Simulation summary

| compound | space group | method | lowest G₀W₀-BSE excitation energy at Q = 0 [eV] | calculated binding energy of the exciton associated with the optical gap [eV] |
|---|---|---|---|---|
| Y2MgZrO6 | P21/c | G0W0 with the Bethe-Salpeter equation (from r2SCAN) | 6.10 | 1.01 |